First-principles data

- diamond cubic silicon (Fd-3m), Re_i center, charge -1, spin 1, about Td symmetry, nucleus: Re with 10 Si at 2.46 to 2.71 Å, part of the defect and with the most spin: r2SCAN on HSE06 geometries (remark: sensitive to the k-mesh) Voronoi atomic spin population ρ 0.498 electrons
- indium gallium zinc oxide (R3m), vanadium dopant on a Zn site: DD-RSH-CAM nearest-neighbour V–O distance, charge state +3 1.70 angstrom, V dopant offset from the lattice site at q = +3 0.08 angstrom, nearest-neighbour V–O distance, charge state +2 1.76 angstrom, V dopant offset from the lattice site at q = +2 0.12 angstrom, nearest-neighbour V–O distance, charge state +1 1.91 angstrom, V dopant offset from the lattice site at q = +1 0.13 angstrom
- Tm-doped m-ZrO2 (P21/c), 18.8 cat% Tm, with 4.69% compensating O vacancies, fully relaxed Zr26Tm6O61 supercell, one special quasi-random structure: r²SCAN (remark: the monoclinic phase is strongly distorted) tr(ε^S)/3 (static, relative) 20.1, lowest principal static κ at fixed strain 18.0, intermediate principal component of the static permittivity tensor (clamped) 20.5, ε_max^S (static, largest principal value) 21.8
- intermediate of the gas-phase ligand exchange Al(CH3CH(CH3)O)(CH3)2 + AlCl3 → Al(CH3CH(CH3)O)(CH3)Cl + Al(CH3)Cl2, in the singlet state, with the new bonds and those yet to be cleaved: ωB97X-D3(BJ) Al–C distance (bond formed in the reaction) 2.04 angstrom, Al-C MBO (bond formed on reaction) 0.75
- ditantalum silicide (I4/mcm), stoichiometric compound: PBEsol + transition-state theory with r2SCAN vibrations (remark: the same calculation in r2SCAN missed its lab check on diffusion in compounds; a lower path may exist) activation energy for net-transport (non-tracer) diffusion of whole formula units in the basal plane at 300 °C 6.51 eV, log10 of the mass-transport (not tracer) diffusion coefficient of whole formula units in cm²/s at 100 °C in the basal plane -86.6, log10 of the mass-transport (not tracer) diffusion coefficient of whole formula units in cm²/s at 300 °C in the basal plane -55.9, log10 of the mass-transport (not tracer) diffusion coefficient of whole formula units in cm²/s at 400 °C in the basal plane -47.4
- gas-phase dissociation HfCl(NMe2)3 → HfCl(NMe2)2 + NMe2: r2SCAN-D4//ωB97X-D3(BJ) (remark: not checked against measurements) energy required to break the bond at T = 0 K 3.96 eV
- the reaction Ru(CH3NC(CH3)NCH2)* → Ru* + CH3NC(CH3)NCH2* on Ru/Si-terminated CsCl-type RuSi(110): RPBE//rev-vdW-DF2 (remark: this method puts whole depositions too far uphill) reaction energy E_rxn, non-interacting separate adsorbates 0.44 eV
- clean W(110), tricarbonyl(trimethylenemethane)ruthenium adsorbed on a full inhibitor layer of 3-hexyne (bound by hexyne → C6H9* + ½ H2; 3.4 per nm²), surface cell area 1.48 nm²: optB88-vdW//r2SCAN+rVV10 (remark: not checked against measurements) molecular E_ads, negative for exothermic adsorption -0.60 eV
- reaction Hf(N(CH3)2)2N* → Hf(N(CH3)2)2* + N* on Hf/N-terminated HfN(100): harmonic transition-state theory on r2SCAN+rVV10//rev-vdW-DF2 (remark: the same calculation in rev-vdW-DF2 missed its lab check on barriers; the program warned about an electronic state) log10(kf/s⁻¹) at 200 °C -20.6, log10(kf/s⁻¹) at 300 °C -14.6, log10(kf/s⁻¹) at 400 °C -10.4, log10 of the backward rate constant in site⁻¹ s⁻¹ at 300 °C and unit coverages 6.8
- the gas-phase dissociation In(vinyl)2 → In(vinyl) + C2H3: PBE0-D3(BJ)//ωB97X-D3(BJ) (remark: not checked against measurements) energy required to break the bond at T = 0 K 1.40 eV
- Li adatom on (111)-oriented L12 Al3Li with a mixed Al/Li outermost layer, outermost atoms shifted to the lowest-energy configuration found without enlarging the as-cut cell: r²SCAN (remark: not checked against measurements; this form of the face wouldn't be stable in equilibrium) effective formation energy for the stoichiometric composition of the bulk at 300 °C, relative to that bulk 0.10 eV
- slab model of the tetragonal ZrO2 (110) surface (P42/nmc, free-standing, 6 cation layers), indices for (a, b, c) = (3.6, 3.6, 5.2) Å, 4 H2O(ads) per 26 Å² on each side: PBEsol on r2SCAN+rVV10 geometries (remark: not checked against measurements) total energy referenced to the bulk monoclinic (P21/c) crystal and isolated H2O molecules at T = 0 K -239.5 meV per cation, relative energy of the parent bulk polymorph, referenced to bulk monoclinic P21/c 78.7 meV per cation
- amorphous In-Ga-Zn-O (In:Ga:Zn = 5:1:6), O atom (bonded to 1 In and 3 Zn; 3.01 Å from the defect) at an O vacancy holding one H (charge -1; as H on metal; the missing O was bonded to 1 In, 1 Ga and 1 Zn; nearest metals Ga at 1.6 Å, In at 2.2 Å, Zn at 2.9 Å, In at 3.3 Å and In at 3.5 Å): LAK on r2SCAN geometries (remark: such values missed their lab check; a learned potential made the glass; it may ionize in a larger cell; metals trap two of the electrons, and in HSE06 such forms are almost never as stable as charge +1) ¹⁷O NMR quadrupolar coupling parameter C_Q 1.47 MHz
- amorphous Al2O3 with 7.2 OH per nm², reaction triazole* → triazole at a full inhibitor layer of 1,2,4-triazole (bound by triazole + OH* → C2H2N3* + H2O; 2.7 per nm²), 1.11 nm² cell: transition-state theory on ωB97M-V//r2SCAN+rVV10 (remark: r2SCAN+rVV10 missed its lab check on layers' densities and losses; one patch of a glass that a learned potential made; the slab has a lower form) kB T² d ln k_des/dT for the gaseous product at 250 °C 1.25 eV, 250 °C desorption rate constant of the gaseous product, as log10(k/s⁻¹) 5.8
- the gas-phase reaction SbEt3 → SbEt2 + Et: a collision-limit estimate on r2SCAN-D4//PBE0-D3(BJ) (remark: not checked against measurements) log10 of an upper bound on the high-pressure rate constant in s⁻¹ at 200 °C -3.0, log10 of an upper bound on the high-pressure rate constant in s⁻¹ at 300 °C 1.1, log10 of an upper bound on the high-pressure rate constant in s⁻¹ at 400 °C 3.9
- Ti-doped 2H-MoSe2 monolayer (free-standing) with Ti replacing Mo and a neighbouring adsorbed H atom: r2SCAN+rVV10 + SOC (remark: depends on the cell's size; the same atoms are lower as another defect; such values missed their lab check) transition level ε(+/0) measured from the VBM -0.24 eV, transition level ε(+/0) measured down from the CBM 1.71 eV, (+1/0) charge transition level relative to the vacuum level -5.72 eV